Computed values

* a-Si3N4 with 4.3 NH2/nm² and 4.3 NH/nm², reaction N-H* + Ru(tmm)(CO)3 → N-Ru(CO)3(tmm·H)* (Ru(tmm)(CO)3 = tricarbonyl(trimethylenemethane)ruthenium) at a full inhibitor layer of dichlorodimethylsilane (bound by SiMe2Cl2 + H* → SiC2H6Cl* + HCl; 2.6 per nm²), 1.16 nm² cell, gas at 10 Pa: transition-state theory on HSE06-D3(BJ)//r²SCAN+rVV10 (remark: not checked against measurements; from a constrained structure, not a true saddle; its edge-sharing tetrahedra may be unusually reactive; one patch of a glass that a learned potential made; the slab has a lower form; with estimated vibrations) Ea(from adsorbed state, 250 °C) in the Arrhenius rate law 2.70 eV, base-10 logarithm of the unimolecular rate constant from the adsorbed state in s⁻¹ at 250 °C -12.8, log10 of the reverse rate constant in s⁻¹ at 250 °C 12.4, log10 of the forward rate per site in s⁻¹ at 250 °C, ignoring the reverse reaction -21.7